Simulation summary

MS-B86bl gives YPt2In(100) surface in P21/m, No. 11 (t_film = 10.5 Å) (remark: doubtful: it includes the strain energy of another functional's geometry) an E_surf of 0.85 J m-2.

DFT (r2SCAN) gives ZrCo4P2(001) surface in P42/mnm, No. 136 (t_film = 8.7 Å) (remark: doubtful) an E_surf of 2.31 J m-2.

DFT (LDA) gives K5H4F(100) surface in Immm, No. 71 (t_film = 7.8 Å) (remark: doubtful: it includes the strain energy of another functional's geometry) an E_surf of 0.38 J m-2.

HSEsol predicts that La3V2N6(101) surface in I4/mmm, No. 139 (t_film = 11.4 Å) (remark: doubtful: it includes the strain energy of another functional's geometry) has an E_surf of 1.39 J m-2.

hybrid DFT (HSE06) gives Ni3AgSn2Sb(010) surface in Cm, No. 8 (t_film = 8.2 Å) (remark: doubtful: it includes the strain energy of another functional's geometry) an E_surf of 1.02 J m-2.

DFT (PBEsol) predicts that the (001) surface of FrGaS2 in C2/c (10.9 Å film) has an E_surf of 0.42 J m-2.

DFT (PBEsol) gives Nb4VRu(101) surface in P4/mmm, No. 123 (t_film = 9.0 Å) an E_surf of 2.83 J m-2.

EAM (force field) gives the (10-11) surface of Co2NiCu2 in R-3m (6.4 Å film) an E_surf of 1.97 J m-2.

hybrid DFT (HSE06) predicts that RhNiSi4(11-20) surface in R-3m, No. 166 (t_film = 5.8 Å) (remark: doubtful: it includes the strain energy of another functional's geometry) has an E_surf of 1.52 J m-2.

DFT (PBEsol) gives TiCoAl(10-10) surface in P63/mmc, No. 194 (t_film = 3.6 Å) an E_surf of 2.29 J m-2.

PET-OMat-S (machine-learned potential) gives the (11-20) surface of CoPdNi5 in R3m (5.0 Å film) an E_surf of 2.12 J m-2.

DFT (PBEsol) gives the (001) surface of NbAu2 in Cmcm (7.2 Å film) an E_surf of 1.31 J m-2.

r²SCAN+rVV10 predicts that NaRhF6(001) surface in Fm-3m, No. 225 (t_film = 4.2 Å) (remark: doubtful: it includes the strain energy of another functional's geometry) has an E_surf of 0.11 J m-2.

PBEsol+D3(BJ) predicts that LaCu2GaSn(100) surface in P4/nmm, No. 129 (t_film = 10.9 Å) (remark: doubtful: it includes the strain energy of another functional's geometry) has an E_surf of 1.83 J m-2.

r²SCAN+D3(BJ)+SOC gives Ti6CSb2(111) surface in Fm-3m, No. 225 (t_film = 14.3 Å) (remark: doubtful: it includes the strain energy of another functional's geometry) an E_surf of 1.82 J m-2.

DFT (r2SCAN) predicts that InBiTe(010) surface in Pnma, No. 62 (t_film = 6.7 Å) has an E_surf of 0.51 J m-2.

BEEF-vdW gives the (11-20) surface of WMo2CrN4 in P-6m2 (7.0 Å film) (remark: doubtful: it includes the strain energy of another functional's geometry) an E_surf of 2.38 J m-2.

MACE-MPA-0 (machine-learned potential) gives the (100) surface of CaRuNiGa2 in I-4m2 (4.1 Å film) an E_surf of 1.07 J m-2.

vdW-DF3-opt2 gives the (001) surface of Hf2TiNi2 in Immm (8.4 Å film) (remark: doubtful: it includes the strain energy of another functional's geometry) an E_surf of 2.34 J m-2.

PET-OMAD-S (machine-learned potential) predicts that the (010) surface of Ta3Mo in P21/m (9.2 Å film) has an E_surf of 2.73 J m-2.

r²SCAN+D4 gives NaBeP(100) surface in P4/nmm, No. 129 (t_film = 11.2 Å) an E_surf of 0.68 J m-2.

DFT (PBEsol) gives the (100) surface of Ca2Ni2Ga3 in C2/m (4.5 Å film) an E_surf of 1.00 J m-2.

MACE-MPA-0 (machine-learned potential) gives the (11-20) surface of PtCu3 in R-3m (6.6 Å film) an E_surf of 1.63 J m-2.

DFT (r2SCAN) gives PdCo2NiGe2(11-20) surface in P3m1, No. 156 (t_film = 4.0 Å) (remark: doubtful: it includes the strain energy of another functional's geometry) an E_surf of 1.25 J m-2.